1. SSeTi, sheet: WC density of states within about 0.2 eV of the Fermi level 0.266 states/eV per atom
2. GeSn (space group #225): GGA-PBEsol density of states within about 0.2 eV of the Fermi level 0.513 states/eV per atom, mean Fermi velocity 13.58 10⁵ m/s
3. half-Heusler GePtTi: LDA theoretical smallest direct gap 1.701 eV
4. Mo3S4Se4W (space group #156), under biaxial strain of +1% in the (0001) plane: r2SCAN+D3(BJ) hole mass (harmonic mean over directions) 0.864 m_e, energy relative to the unstrained cell 2.913 meV/atom, mean in-plane stress, positive in tension 2.543 GPa